Simulation summary

ordered Zr$_{0.5}$Ti$_{0.5}$NbNi$_2$Si$_4$ (space group I4mm, tetragonal)
functional: PBEsol+DMFT
long-time d-shell moment in the paramagnet (maximum over sites): 0.180 μB
largest instantaneous d-shell magnetic moment: 1.722 μB
ratio of the quasiparticle effective mass to the band mass: 1.232

β-Sr$_2$SiO$_4$, K at the Sr position ($\mathrm{K_{Sr}}$) (8-fold site), 1 of 8 replaced
functional: PBEsol+D3(BJ)
total spin moment per cell: 0.996 μB
highest spin moment of any atom: 0.364 μB

CaPbMo2O8 (space group I-4)
functional: AM05
CBM effective mass: 2.00 mₑ

InAgCdMgS$_4$ (space group Cm, monoclinic)
functional: HSE06
calculated energy band gap: 1.55 eV

ordered CuGaSe$_{0.5}$Te$_{1.5}$ (space group Cm, monoclinic)
functional: sX-LDA
calculated energy band gap: 0.51 eV

ReTe$_2$ (space group P$\bar{1}$, triclinic), ultrathin sheet, 1-layer
functional: r2SCAN+D3(BJ)
CBM effective mass: 1.08 mₑ

TiScMgS$_4$ (space group Imma, orthorhombic), Sn at the Ti position ($\mathrm{Sn_{Ti}}$), 1 of 4 replaced
functional: HSE06
substitutional energy: 3.46 eV

Pb$_2$AgCu$_3$Te$_6$ (space group P1, triclinic)
functional: PBEsol
average distance from Ag to its 4 nearest neighbors: 2.724 Å

Pt3B2 (space group R-3c), (10-10) surface, 5.1 Å film
functional: r2SCAN+SOC
remark: doubtful
N(E) within ~0.2 eV of E$_F$: 0.276 states/eV per atom

Y2Mn2Ga2B (space group C2/m)
functional: HSE06
mean atomic volume: 16.7 Å³/atom

NiPt$_4$La (space group P$\bar{3}$1m, trigonal), Ir at the Pt position ($\mathrm{Ir_{Pt}}$) (6-fold site), 1 of 24 replaced
functional: SOGGA11
remark: doubtful: it includes the strain energy of another functional's geometry
substitutional energy: 0.69 eV

V$_3$TiO$_8$ (space group P1, triclinic), Fe at the vanadium position ($\mathrm{Fe_{V}}$) (site 1 of 3), 1 of 9 replaced
functional: LDA
remark: doubtful: it includes the strain energy of another functional's geometry
substitutional energy: 3.83 eV